Calculated properties

Formula, Case, Method, Remark, Fermi contact term for ⁶⁹Ga [MHz], Dipolar hyperfine coupling T(⁶⁹Ga) (A∥ = A_iso + 2T) [MHz]
hexagonal GaN, "Be–Mn complex (Be_i–Mn_Ga), charge +2, spin 2, about Cs symmetry, nucleus: Ga with 4 N at 1.94 to 1.98 Å, 3.22 Å from the atom with the most spin", DD-PBE0 on HSE06 geometries, the isotropic part lacks core polarization, 17.8, 0.88